Computed values

Within r2SCAN meta-GGA, BaZnGa₆ in P4/mmm, #123 is found to have a bulk modulus of 58 GPa.

Within r2SCAN meta-GGA, HfTi₂Nb₃ in P1̄, #2 is found to have a mean Bader charge (Hf) of 0.43 e, a mean Bader charge (Ti) of 0.69 e and a mean Bader charge (Nb) of -0.61 e.

Within r2SCAN+U, KTP-type KCr(PO₄)F is found to have an effective density of valence states at 300 K of 6e+20 per cm³, a distance to the next valence band of its spin of 0.00 eV and a distance to the valence top of the other spin of 0.93 eV.

Within r2SCAN+U, Zn₂TaMoO₆ in P2₁/m, #11 is found to have an electron density of states mass of 1.6 m_e, an effective density of conduction states at 300 K of 5.1e+19 per cm³, a distance to the next conduction band of its spin of 0.01 eV, a hole mass of 6.2 m_e, a hole density of states mass of 13 m_e and an effective density of valence states at 300 K of 1.2e+21 per cm³.